First-principles data

Task: estimate the r2SCAN with spin–orbit coupling result for free carriers (electrons) in kotoite (magnesium orthoborate).
Answer: Seebeck coefficient at 600 K (doping 1e+18 per cm³) -483 μV/K, Seebeck coefficient at 600 K (doping 1e+19 per cm³) -288 μV/K and Seebeck coefficient at 600 K (doping 1e+20 per cm³) -116 μV/K

Q: What does r2SCAN with spin–orbit coupling give for hole transport in double perovskite Ba₂YBiO₆?
A: The Seebeck coefficient at 600 K (doping 1e+18 per cm³) is 817 μV/K, the Seebeck coefficient at 600 K (doping 1e+19 per cm³) is 619 μV/K, the Seebeck coefficient at 600 K (doping 1e+20 per cm³) is 421 μV/K and the Seebeck coefficient at 600 K (doping 1e+21 per cm³) is 224 μV/K.

Q: What does HSE06 with spin–orbit coupling give for hole transport in trigonal CaAl₁₂Si₄O₂₇ in P3̄, No. 147 (remark: The holes are so heavy that they may hop rather than move in bands, which the calculation assumes)?
A: The Seebeck coefficient at 600 K (doping 1e+18 per cm³) is 848 μV/K, the Seebeck coefficient at 600 K (doping 1e+19 per cm³) is 649 μV/K, the Seebeck coefficient at 600 K (doping 1e+20 per cm³) is 451 μV/K and the Seebeck coefficient at 600 K (doping 1e+21 per cm³) is 253 μV/K.

Task: estimate the HSE06 with spin–orbit coupling result for holes in 3R-MoTe2 in R3m.
Answer: Seebeck coefficient at 600 K (doping 1e+18 per cm³) 670 μV/K, Seebeck coefficient at 600 K (doping 1e+19 per cm³) 472 μV/K, Seebeck coefficient at 600 K (doping 1e+20 per cm³) 276 μV/K and Seebeck coefficient at 600 K (doping 1e+21 per cm³) 109 μV/K

Q: What does r2SCAN with spin–orbit coupling give for holes in orthorhombic BaSi2 in Pnma (remark: The undoped crystal's own electrons and holes change the coefficient by 10 μV/K or more up to 10¹⁸ per cm³ at 900 K, and the second set's often at heavier doping and lower temperature too. Those values hang on the gap, and on giving electrons and holes the same relaxation time. r2SCAN usually makes a gap too narrow. HSE06 gives these bands a gap of 1.28 eV)?
A: The Seebeck coefficient at 600 K (doping 1e+18 per cm³) is 614 μV/K, the Seebeck coefficient at 600 K (doping 1e+19 per cm³) is 417 μV/K, the Seebeck coefficient at 600 K (doping 1e+20 per cm³) is 231 μV/K and the Seebeck coefficient at 600 K (doping 1e+21 per cm³) is 87 μV/K.

Task: estimate the HSE06 with spin–orbit coupling result for hole transport in monoclinic Ba₂SrWO₆ in C2/m, No. 12.
Answer: Seebeck coefficient at 600 K (doping 1e+18 per cm³) 791 μV/K, Seebeck coefficient at 600 K (doping 1e+19 per cm³) 593 μV/K, Seebeck coefficient at 600 K (doping 1e+20 per cm³) 396 μV/K and Seebeck coefficient at 600 K (doping 1e+21 per cm³) 207 μV/K

Q: What does r2SCAN with spin–orbit coupling give for holes in Ba3Sr3As4P2 in P-62m (remark: The undoped crystal's own electrons and holes change the coefficient by 10 μV/K or more up to 10¹⁸ per cm³ at 600 K and up to 10¹⁹ at 900 K, and the second set's often at heavier doping and lower temperature too. Those values, of which some even have their sign reversed, hang on the gap, and on giving electrons and holes the same relaxation time. r2SCAN usually makes a gap too narrow. HSE06 gives these bands a gap of 0.87 eV)?
A: The Seebeck coefficient at 600 K (doping 1e+18 per cm³) is 426 μV/K, the Seebeck coefficient at 600 K (doping 1e+19 per cm³) is 376 μV/K, the Seebeck coefficient at 600 K (doping 1e+20 per cm³) is 199 μV/K and the Seebeck coefficient at 600 K (doping 1e+21 per cm³) is 74 μV/K.

Q: What does r2SCAN with spin–orbit coupling give for hole transport in orthorhombic MnAlSi in Pnma, No. 62 (remark: The undoped crystal's own electrons and holes change the coefficient by 10 μV/K or more up to 10¹⁸ per cm³ at 600 K and up to 10¹⁹ at 900 K, and the second set's often at heavier doping and lower temperature too. Those values, of which some even have their sign reversed, hang on the gap, and on giving electrons and holes the same relaxation time)?
A: The Seebeck coefficient at 600 K (doping 1e+18 per cm³) is 653 μV/K, the Seebeck coefficient at 600 K (doping 1e+19 per cm³) is 510 μV/K, the Seebeck coefficient at 600 K (doping 1e+20 per cm³) is 314 μV/K and the Seebeck coefficient at 600 K (doping 1e+21 per cm³) is 135 μV/K.

Q: What does r2SCAN with spin–orbit coupling give for holes in CsAlMo2O8 in P-3m1?
A: The Seebeck coefficient at 600 K (doping 1e+18 per cm³) is 765 μV/K, the Seebeck coefficient at 600 K (doping 1e+19 per cm³) is 567 μV/K, the Seebeck coefficient at 600 K (doping 1e+20 per cm³) is 371 μV/K and the Seebeck coefficient at 600 K (doping 1e+21 per cm³) is 190 μV/K.

Task: estimate the r2SCAN with spin–orbit coupling result for holes in Na4SiO4 in P-1 (remark: The holes are so heavy that they may hop rather than move in bands, which the calculation assumes).
Answer: Seebeck coefficient at 600 K (doping 1e+18 per cm³) 888 μV/K, Seebeck coefficient at 600 K (doping 1e+19 per cm³) 690 μV/K, Seebeck coefficient at 600 K (doping 1e+20 per cm³) 492 μV/K and Seebeck coefficient at 600 K (doping 1e+21 per cm³) 296 μV/K

Q: What does HSE06 with spin–orbit coupling give for free carriers (electrons) in tetragonal In₂AlSb₃ in I4̄m2, No. 119?
A: The Seebeck coefficient at 600 K (doping 1e+18 per cm³) is -241 μV/K, the Seebeck coefficient at 600 K (doping 1e+19 per cm³) is -147 μV/K and the Seebeck coefficient at 600 K (doping 1e+20 per cm³) is -133 μV/K.

Task: estimate the r2SCAN+U with spin–orbit coupling result for hole transport in rhombohedral MgNiO₃ in R3̄, No. 148.
Answer: Seebeck coefficient at 600 K (doping 1e+18 per cm³) 874 μV/K, Seebeck coefficient at 600 K (doping 1e+19 per cm³) 676 μV/K, Seebeck coefficient at 600 K (doping 1e+20 per cm³) 478 μV/K and Seebeck coefficient at 600 K (doping 1e+21 per cm³) 280 μV/K